With rev-vdW-DF2, we obtain for Mo(CH3COCHCOCH3)2 adsorbed on the (111) face of molybdenum (acac: acetylacetonate) a shortest bond from adsorbate Mo to surface Mo of 2.53 Å, a shortest adsorbate-to-substrate C–Mo bond distance of 2.24 Å, a shortest adsorbate-to-substrate O–Mo bond distance of 1.95 Å, a longest C-C bond length in the adsorbate of 1.52 Å, a longest molybdenum-oxygen bond length in the adsorbate of 2.25 Å and a longest carbon-oxygen bond length in the adsorbate of 1.40 Å.